When the Ti interstitial (Ti_i) in m-HfO2 (spin magnetic moments of 1 and 0 μB in charge states +1 and 0, respectively) is calculated with HSE (remark: the spin is unsure; such energies were too low in their lab check), the vertical photoionization energy (electron release from charge 0) is 1.59 eV. We ran r²SCAN on Tc incorporated on the Ga sublattice in beta-Ga₂O₃ (C2/m) (Ga site with 4 O ligands, mean bond length 1.84 Å, net spin moment 1 μB when the charge is +3 and 2 μB when it is +2, metastable geometry at charge +2) (remark: the host also self-traps holes; such energies were too low in their lab check) and found that its vertical photoionization energy (hole release from charge +3) is 1.38 eV.